DFT results

With B2GP-PLYP-D3(BJ)//ωB97X-D3(BJ), we obtain for the SSCl + Cl channel of gas-phase S2Cl2 dissociation (parent molecule: disulfur dichloride) (remark: not checked against measurements) a bond dissociation energy at 0 K of 2.05 eV.

Calculations on Ti_2 cluster on TiN(111) with NH at 100% of the next-layer N sites (lowest energy found, reactions with the surface allowed) with PBEsol (remark: the same calculation in r2SCAN+rVV10 missed its lab check; it reacts with the surface, and a lower structure may well be missing; an idealized termination) yield a binding energy per atom against isolated adatoms (positive if bound) of 1.04 eV, an energy per atom relative to the bulk metal of -0.81 eV and a binding energy per atom against free atoms (positive if bound) of 6.63 eV.

Calculations on the reaction Cl* + Si2H6 → H* + SiH2(SiH3)Cl on Si(100) (2×1) reconstructed surface with every dimer atom capped by one Cl (slab cell with a surface area of 1.18 nm²) with optB88-vdW//r2SCAN+rVV10 (remark: not checked against measurements) yield a reaction energy (from the separated reactants to the adsorbed products) of -0.09 eV, a reaction energy (from the separated reactants to the separated products) of 0.04 eV and a desorption energy of the gaseous product of 0.13 eV.

With PBEsol + Landauer transport, we obtain for the Σ15 (5-12)[11-2] symmetric tilt grain boundary in CsCl-type IrAl (remark: the same calculation in r2SCAN missed its lab check on pure metals' clean boundaries) a specific resistance of 5.66 fΩ m², a mean electron reflection probability of 65.1 % and a Landauer conductance per area of 0.1152 ×10¹⁵ S/m².

Calculations on substitutional F at the O site in a-InGaZnO with In:Ga:Zn = 2:1:3 (at an O site with original Zn–O bonds of 1.98 and 2.08 Å and In–O bonds of 2.17 and 2.22 Å) with HISS (remark: a learned potential made the glass; not checked against measurements; one site in one model; in a larger cell the conduction band may take its electrons) yield a transition level below conduction band (+1/-1) of -1.01 eV.

Calculations on the etch step (*Ge)SiCl3 → *GeCl + SiCl2(g) (SiCl2 leaving; once the site has reacted with 2 Cl2) on Cl-terminated Si0.5Ge0.5(100)-(2×1) with one Cl per dimer atom (at the Si that starts bonded to Cl at 2.07, Cl at 2.07, Cl at 2.08, Cl at 2.69 and Ge at 2.55 Å, whose 2.07 Å bond breaks, whose 2.55 Å bond breaks, 1.22 nm² cell) with r2SCAN+rVV10 (remark: this method missed its lab check on barriers; includes the strain of a crowded layer; may include the relief of strain in an etched pit; one random arrangement of the alloy; other bonds change too) yield a reverse barrier (from the adsorbed products) of 0.22 eV.

Calculations on an O atom (bonded to 3 In; 2.55 Å from the defect) at an O vacancy holding one H (charge -1; as H on metal; the missing O was bonded to 4 In; nearest metals Ga at 1.6 Å, In at 2.2 Å, In at 2.3 Å, In at 2.6 Å and In at 3.7 Å) in amorphous In-Ga oxide (In:Ga = 3:1) with r2SCAN (remark: not checked against measurements; a learned potential made the glass; it may ionize in a larger cell; metals trap two of the electrons, and in HSE06 such forms are almost never as stable as charge +1; without the cell's charged background, about 0.2 eV higher per unit of positive charge; with the core hole its sign may differ) yield an initial-state O 1s binding-energy shift (relative to its element's mean in the defect-free film) of -0.70 eV and an initial-state O 1s binding-energy shift (relative to the same atom without the defect) of -0.22 eV.

With CCSD(T)//ωB97X-D3(BJ), we obtain for the electron-attachment-induced cleavage of vapor-phase TaH2F2 into neutral TaH2F and the atomic fluorine anion (remark: not checked against measurements) a thermochemical threshold energy at 0 K of 3.33 eV.

With ωB97M-V/C-PCM//B3LYP-D4, we obtain for the aqueous oxidation of the Si-H bond of Si(OH)-H on an edge of a ten-atom cage cut from silicon and capped with H, as on a (100) face (a cluster model of silicon) by H2O2 (3 further explicit waters, etchant at 1 mol/L, multistep oxidation) (remark: this method missed its lab check; in ωB97M-V/SMD it lies below a neighboring minimum, so is no barrier from that side) a Gibbs energy of the first transition state relative to the separated reactants (Si-O forms and H transfer, 25 °C) of 72.7 kJ/mol.

Calculations on the (0001) surface of β-Si3N4 bearing 6.0 OH and 6.0 NH per nm², after 4.0 OH per nm² were replaced by Cl (A = 1.50 nm² per surface cell) with r2SCAN+rVV10 (remark: the starting surface has a lower form) yield a shift of the vacuum level from the unmodified surface (against the potential deep in the slab) of -0.15 eV.

Calculations on an O atom (bonded to 2 In and 1 Ga; 2.87 Å from the defect) at an O vacancy holding one H (charge -1; as H on metal; the missing O was bonded to 1 In and 2 Ga; nearest metals Ga at 1.5 Å, Zn at 1.6 Å, Zn at 2.3 Å, Ga at 2.5 Å and Ga at 3.0 Å) in InGaZnO4 (amorphous) with HSE06 on r2SCAN geometries (remark: such values missed their lab check; a learned potential made the glass; metals trap two of the electrons, and in HSE06 such forms are almost never as stable as charge +1) yield a quadrupole coupling C_Q of ¹⁷O of 5.84 MHz.

Calculations on hafnium adatom on a free-standing trigonal-prismatic (2H) MoS2 monolayer with HSE06 (remark: the same atoms are lower as another defect; such sites, shapes and spins missed their lab check) yield a net spin moment (charge +2) of 2 μB, a distance from the Hf atom to its nearest neighbour, S (charge +2) of 2.44 Å, a height of the Hf atom above the sheet's outer atomic plane (charge +2) of 1.59 Å, a Bader charge of the Hf atom (charge +2) of 1.59 e, a distance from the Hf atom to its nearest neighbour, S (charge +1) of 2.50 Å and a height of the Hf atom above the sheet's outer atomic plane (charge +1) of 1.70 Å.

With r2SCAN + SOC + Boltzmann transport with a constant mean free path, we obtain for Ta2N (P-3m1) (r2SCAN structure) (remark: not checked against measurements) a transverse orbital magnetoresistance Δρ/ρ (averaged over three axes, with field times mean free path at 100 T nm) of 1.0 %, a transverse orbital magnetoresistance Δρ/ρ (averaged over three axes, with field times mean free path at 1000 T nm) of 26 %, a longitudinal orbital magnetoresistance Δρ/ρ (averaged over three axes, with field times mean free path at 100 T nm) of 0.40 % and a longitudinal orbital magnetoresistance Δρ/ρ (averaged over three axes, with field times mean free path at 1000 T nm) of 12 %.

With rev-vdW-DF2, we obtain for MoO2F adsorbed on Mo(110) precovered with 10.7 O per nm² (1.12 nm² cell) (remark: this method missed its lab check on clean surfaces; the layer rearranges into a higher form than its reference, and a lower one may exist; the layer has a lower arrangement that the search missed) an adsorption energy (negative if bound) of -4.03 eV and a change in adsorption energy from the clean surface (positive if weaker) of 1.28 eV.

Calculations on an O atom (bonded to 4 In; 3.21 Å from the defect) at an O vacancy (charge 0; the missing O was bonded to 4 In; nearest metals In at 1.9 Å, In at 2.1 Å, In at 2.2 Å, In at 2.6 Å and In at 3.6 Å) in amorphous oxide of In and Ga in the atomic ratio 2:1 with HSE06 on r2SCAN geometries (remark: such values missed their lab check; a learned potential made the glass; it may ionize in a larger cell; the sign means little, as η is near 1) yield a quadrupole coupling C_Q of ¹⁷O of 1.74 MHz.

Calculations on the reaction 3 Ir(EtCp)(cod)(g) + 5 SiH2I2(g) → Ir3Si5(s) + 3 cyclo[C(CHCH3)CHCHCHCH](g) + 3 CHCCCH(g) + 6 C2H2(g) + 31/2 H2(g) + 10 I(g) (cod: 1,5-cyclooctadiene) with r2SCAN+rVV10//rev-vdW-DF2 (remark: this method missed its lab check, putting depositions too far uphill) yield an electronic reaction energy of 46.64 eV, a reaction free energy with each gas at 1 bar (200 °C) of 23.85 eV, a reaction free energy with each gas at 1 bar (300 °C) of 19.79 eV and a reaction free energy with each gas at 1 bar (400 °C) of 15.68 eV.